First-principles data

Compound & Symmetry & Case & Theory & d$_{NN}$(Mo), bulk, q = 0 [Å] & Löwdin atomic charge on Mo in the bulk (q = 0) [e] & V$_{rel}$ in bulk (charge state 0) [Å^3] \\
\hline
silicon (Si) & Fd$\bar{3}$m, #227 & interstitial molybdenum atom at the Frank partial dislocation bounding an extrinsic stacking fault, Burgers vector 1/3⟨111⟩, line along ⟨110⟩, fault plane (111), core structure: 5/7 ring, with every atom fourfold, one defect per 15.4 Å of line & r2SCAN meta-GGA & 2.44 & 0.10 & 3.0 \\